Simulation summary

Calculations on hafnium on the aluminum site adjacent to hafnium on the aluminum site in α-aluminum(III) oxide (space group #167) (charge state -2) with r2SCAN (remark: such values missed their lab check, which had only other elements) yield an initial-state Al 2p binding-energy shift from the perfect crystal (one atom 2.4 Å from the defect's centre) of -1.54 eV, an initial-state Al 2p binding-energy shift from the perfect crystal (one atom 2.8 Å from the defect's centre) of -0.58 eV, an initial-state Al 2p binding-energy shift from the perfect crystal (one atom 3.8 Å from the defect's centre) of -0.66 eV and an initial-state Al 2p binding-energy shift from the perfect crystal (one atom 5.6 Å from the defect's centre) of -1.08 eV.
With r2SCAN, we obtain for an aluminum vacancy adjacent to yttrium on the aluminum site in 2H-aluminium nitride (charge state -3) (remark: such values missed their lab check, which had only other elements) an initial-state Al 2p binding-energy shift from the perfect crystal (mean over 2 atoms 2.8 Å from the defect's centre) of -1.54 eV, an initial-state Al 2p binding-energy shift from the perfect crystal (one atom 2.9 Å from the defect's centre) of -1.66 eV, an initial-state Al 2p binding-energy shift from the perfect crystal (one atom 3.3 Å from the defect's centre) of -1.62 eV, an initial-state Al 2p binding-energy shift from the perfect crystal (one atom 3.4 Å from the defect's centre) of -1.10 eV, an initial-state Al 2p binding-energy shift from the perfect crystal (one atom 3.9 Å from the defect's centre) of -1.66 eV and an initial-state Al 2p binding-energy shift from the perfect crystal (mean over 2 atoms 4.1 Å from the defect's centre) of -1.56 eV.